At the r2SCAN+U level, CrAmO3 (Pnma) shows a magnetic moment of 1.20 μB/atom.
At the r2SCAN+U level, CsVHP3O10 (C2/c, no. 15) shows a magnetic moment of 0.00 μB/atom.
At the DFT (r2SCAN) level, Ba4CdIn intermetallic (P4/mmm, no. 123) shows a magnetic moment of 0.05 μB/atom.
At the DFT (r2SCAN) level, the lithium palladium indium fluoride LiPdInF6 (P42nm, no. 102) shows a magnetic moment of 0.00 μB/atom.
According to DFT (r2SCAN), Mn2ZnGa intermetallic (P4/mmm, no. 123) has a magnetic moment of 0.00 μB/atom.
According to DFT (r2SCAN), Li2PuGeSe4 (P2/m, no. 10) has a magnetic moment of 0.00 μB/atom.
According to r2SCAN+U, RaMn3(PO4)3 (Imma, no. 74) has a magnetic moment of 0.74 μB/atom.
According to DFT (r2SCAN), the yttrium titanium sulfide YTiS3 (P21/c, no. 14) has a magnetic moment of 0.00 μB/atom.
At the r2SCAN+U level, the silver manganese fluoride AgMnF6 (P-1, no. 2) shows a magnetic moment of 0.25 μB/atom.
At the r2SCAN+rVV10 level, C8H12CuN2O8S2 (P21/c) shows a magnetic moment of 0.03 μB/atom.
At the DFT (r2SCAN) level, Nb6FeIr intermetallic (Pm-3, no. 200) shows a magnetic moment of 0.00 μB/atom.
At the r2SCAN+U level, the sodium neptunium fluoride Na3NpF7 (Cm, no. 8) shows a magnetic moment of 0.27 μB/atom.
At the DFT (r2SCAN) level, the strontium zinc ruthenium oxide Sr6ZnRu2O12 (C2/m, no. 12) shows a magnetic moment of 0.00 μB/atom.
At the DFT (r2SCAN) level, the sodium zirconium vanadium selenide Na3ZrV2Se6 (C2/m, no. 12) shows a magnetic moment of 0.00 μB/atom.
According to DFT (r2SCAN), the aluminum americium tantalum oxide AlAmTaO5 (C2/c, no. 15) has a magnetic moment of 0.00 μB/atom.
At the r2SCAN+rVV10 level, CuPuH2Cl8 (P-1) shows a magnetic moment of 0.25 μB/atom.